Within MGGAC, Ti2Hf2O7 (space group C2/m) is found to have a theoretical band gap of 0.71 eV.

Within r2SCAN+rVV10, PdTe (space group Fm-3m) (+1% biaxial strain in the (001) plane) is found to have a density of states within about 0.2 eV of the Fermi level of 0.579 states/eV per atom, a mean Fermi velocity of 9.930 10⁵ m/s, an energy relative to the unstrained cell of 3.074 meV/atom and a mean in-plane stress, positive in tension of 2.297 GPa.

LaGa2Si2 (space group P-3m1) was studied in BEEF-vdW, where its formation energy equals -0.34 eV per atom.

Within GGA-PBEsol, ScGa (space group Pnma) is found to have a density of states within about 0.2 eV of the Fermi level of 0.818 states/eV per atom, a shear modulus (Hill average) of 52.87 GPa, a Young's modulus (Hill average) of 131.5 GPa, a Poisson's ratio (Hill average) of 0.243, a longitudinal speed of sound in a polycrystal of 5.625 km/s and a transverse speed of sound in a polycrystal of 3.277 km/s.

Ti2Mo2AgCu3 (space group P4mm) was studied in PET-OMat-S (machine-learned potential) (remark: without LO-TO splitting), where its highest zone-center phonon equals 246 cm⁻¹.

BaAg2Al (space group Cmcm) was studied in GGA-PBEsol, where its density equals 6.308 g/cm³, its mean distance to the nearest neighbour equals 2.810 Å, its lattice constant a equals 4.352 Å, its lattice constant b equals 12.24 Å, its lattice constant c equals 7.514 Å and its mean distance from the Ag site to its 4 nearest neighbours equals 2.688 Å.

Within PET-OMat-S (machine-learned potential), CrMoN2 (space group P-3m1) is found to have an elastic constant C44 of 246.4 GPa, a Poisson's ratio (Hill average) of 0.221, a longitudinal speed of sound in a polycrystal of 8.084 km/s, a transverse speed of sound in a polycrystal of 4.836 km/s and an elastic Debye temperature of 758.9 K.

Within HSE, RaCd2P2 (space group P-3m1) is found to have a theoretical band gap of 1.21 eV.

Sc3IrRhGe (space group I4/mmm) was studied in GAM (remark: doubtful: it relaxed to a cell whose proportions differ from the given one's by over 8%), where its formation energy equals -0.72 eV per atom.

Y3In3Si (space group Imm2) (on the lattice of La3In3Si) was studied in r²SCAN (remark: doubtful: the average over energy may be far from the value at the Fermi level itself, and can even change the other way), where its density of states within about 0.2 eV of the Fermi level equals 0.639 states/eV per atom.

Within HSE, Mg5CuIn (space group P4/mmm) is found to have a theoretical band gap of 0.00 eV.

Cr4Zn2CN (space group P-3m1) was studied in PET-OMat-S (machine-learned potential), where its volume equals 11.1 Å³ per atom.

HfNbCoGe2 (space group C2/m) was studied in r²SCAN, where its lattice constant a equals 9.473 Å, its lattice constant b equals 3.929 Å, its lattice constant c equals 9.450 Å, its density equals 10.12 g/cm³, its mean distance to the nearest neighbour equals 2.438 Å and its β of the conventional cell equals 117.5 °.

ScMn2Al5 (space group I4/mmm) was studied in SevenNet-0 (machine-learned potential), where its volume equals 15.3 Å³ per atom.

Within rev-vdW-DF2+U, TiBi2RuO6 (space group R3) is found to have a hole mass (harmonic mean over directions) of 1.676 m_e.

Within HSE, Co3Zn2B2 (space group Cmmm) (on the lattice of Co3Al2B2) (remark: doubtful: the cell isn't fully relaxed) is found to have a theoretical band gap of 0.00 eV.

PdNi2Zn (space group P4/mmm) was studied in GGA-PBEsol, where its density of states within about 0.2 eV of the Fermi level equals 0.990 states/eV per atom, its mean Fermi velocity equals 2.867 10⁵ m/s, its spin polarisation near the Fermi level equals -42.43 %, its shear modulus (Hill average) equals 66.20 GPa, its Young's modulus (Hill average) equals 177.9 GPa and its elastic constant C11 equals 235.3 GPa.

Within r²SCAN, ZrAuSb (space group Pnma) is found to have a volume of 21.5 Å³ per atom.

Within GGA-PBEsol, Si2GeC3 (space group Cm) (-1.6% biaxial strain in the (100) plane) is found to have a hole mass (harmonic mean over directions) of 0.611 m_e, an energy relative to the unstrained cell of 10.94 meV/atom and a mean in-plane stress, positive in tension of -9.575 GPa.

NdCuSn3 (space group I4mm) was studied in MACE-MPA-0 (machine-learned potential) (remark: not the ground state; without LO-TO splitting), where its highest zone-center phonon equals 193 cm⁻¹.

SiSeS (space group Pm) was studied in MACE-MPA-0 (machine-learned potential) (remark: doubtful: it includes the strain energy of another functional's geometry), where its energy relative to the Pbcm order with 33% unlike pairs equals -5.071 meV/atom.

MgLuCu2 (space group Cmcm) was studied in MACE-MPA-0 (machine-learned potential), where its volume equals 18.9 Å³ per atom.

YAg2In2 (space group I4/mmm) was studied in revTPSS, where its volume equals 22.5 Å³ per atom.

ilmenite CdSnO3 (space group R-3) (+1.2% uniaxial strain along [1-100]) was studied in r2SCAN+D3(BJ)-ATM, where its theoretical band gap equals 1.79 eV. In the lab, unstrained CdSnO3 (ilmenite, R-3) shows a band gap of 3.07 eV.